Calculated properties

Crystal  Space group  Theory  Remark  Energy of mixing from MgHfZn2 and MgHfCd2 in the P4/mmm structure [meV/atom]
CdHfMgZn  Pmmm, orthorhombic  BLYP  doubtful: it includes the strain energy of another functional's geometry  24.57